DFT results

rigid-ion Morse (force field) gives ScZn3AlO6 in R3m an average volume per atom of 11.0 A^3/atom.

v2-sregTM gives MgZn<sub>3</sub>S<sub>2</sub>Te<sub>2</sub> in R3m a CBM effective mass of 0.17 m_e.

GGA-PBEsol gives NbRuCu<sub>4</sub> in F-43m a density of states N(E) averaged over approximately E<sub>F</sub> ± 0.2 eV of 0.592 states/eV per atom, a Hill-averaged shear modulus G<sub>H</sub> of 85.79 GPa, a Young's modulus (Voigt–Reuss–Hill average) of 227.4 GPa, an elastic stiffness constant C<sub>11</sub> of 359.1 GPa, an elastic stiffness constant C<sub>12</sub> of 146.6 GPa and an elastic stiffness constant C<sub>44</sub> of 74.32 GPa.

GGA-PBEsol predicts that VRuSb in F-43m (on the lattice of VFeSb) has a bulk elastic modulus of 310 GPa.

GAM gives ZrCuIn in F-43m (on the lattice of ZrAuIn) (remark: without LO-TO splitting) a highest optical phonon frequency at Γ of 172 cm^-1.

DFT-LDA gives Au<sub>2</sub>TiAl in Fm-3m an average volume per atom of 15.9 A^3/atom.

MACE-MPA-0+D3(BJ) (machine-learned potential) predicts that BeS in P-3m1 has an average volume per atom of 15.0 A^3/atom.

PET-OMat-S (machine-learned potential) gives CdYAsSe in R3m a bulk elastic modulus of 41 GPa.